Task: estimate the HSE06 result for ZnBiInS4 (Imma).
Answer: calculated widest band gap in the vicinity of the Fermi level 1.242 eV and calculated E_gap (HOMO-LUMO) 1.242 eV

Q: What does HSE06+D3(BJ) give for substitutional Ge on the Al site (Ge_Al) in Ga3AlSe3S (P63mc) (1-in-6 replacement)?
A: The calculated widest band gap in the vicinity of the Fermi level is 0.984 eV and the calculated E_gap (HOMO-LUMO) is 0.000 eV.

Q: What does HSE06 give for substitutional Mg on the Zn site (Mg_Zn) (site 1 of 2) in HgZn2S3 (R3m) (1-in-8 replacement)?
A: The calculated widest band gap in the vicinity of the Fermi level is 1.831 eV and the calculated E_gap (HOMO-LUMO) is 1.831 eV.

Q: What does rVV10 give for substitutional Bi on the Sb site (Bi_Sb) (site 2 of 2) in ordered AlP0.5Sb0.5 (R3m) (1-in-8 replacement)?
A: The calculated widest band gap in the vicinity of the Fermi level is 0.355 eV and the calculated E_gap (HOMO-LUMO) is 0.355 eV.

Task: estimate the HSE06 result for a neutral vacancy on the As sublattice (V_As) (site 3 of 3) in Ga3Al4As7 (R3) (28-atom host supercell).
Answer: calculated widest band gap in the vicinity of the Fermi level 1.705 eV and calculated E_gap (HOMO-LUMO) 0.000 eV

Task: estimate the DD-r2SCANH result for Cd6S4SeTe (R3).
Answer: calculated widest band gap in the vicinity of the Fermi level 2.144 eV and calculated E_gap (HOMO-LUMO) 2.144 eV

Q: What does HLE17 give for substitutional Si on the P site (Si_P) (site 2 of 2) in CsP2H3O6 (P-1) (1-in-4 replacement)?
A: The calculated widest band gap in the vicinity of the Fermi level is 5.391 eV and the calculated E_gap (HOMO-LUMO) is 1.489 eV.

Q: What does HSE06 give for Zn substituting for In in H2InAsO5 (P-1) (1 in 4) (remark: doubtful)?
A: The calculated widest band gap in the vicinity of the Fermi level is 2.262 eV.